According to ωB97X-D3(BJ), the TS of the protolysis TaCl5(g) + HBr(g) → TaBrCl4(g) + HCl(g) (singlet path) has an interatomic distance R(H-Cl) of the incipient bond of 1.59 Å and a MBO of the forming H–Cl bond of 0.41.
According to ωB97X-D3(BJ), the transition state of the gas-phase protolysis InCl3 + CH3C(O)OH → In(CH3C(O)O)Cl2 + HCl (singlet path) has an interatomic distance R(H-Cl) of the incipient bond of 1.32 Å and a MBO of the forming H–Cl bond of 0.87.